Compound; Symmetry; System; Method; Remark; Result
Cd2SnGeO6; R3; on the lattice of Zn2SnGeO6; GGA-PBEsol; -; hole mass (harmonic mean over directions) 1.595 m_e
sinoite (disilicon dinitride oxide); -; +1% biaxial strain in the (100) plane; GGA-PBEsol; -; "hole mass (harmonic mean over directions) 2.260 m_e; energy relative to the unstrained cell 1.931 meV/atom; mean in-plane stress, positive in tension 2.810 GPa"
ordered InGa0.5Al0.5O3; P-6m2, No. 187; -2.25% biaxial strain in the (0001) plane; r²SCAN; doubtful; hole mass (harmonic mean over directions) 2.224 m_e
ordered AgCl0.6Br0.4; Immm, No. 71; -; PBE+rVV10L+U; doubtful; hole mass (harmonic mean over directions) 0.603 m_e